At the r2SCAN level, the orthorhombic RhGe(101) surface shows a work function Φ of 4.8 eV. According to r2SCAN, the (012) surface of TiZnGa2 in Pmma has a work function Φ of 4.5 eV.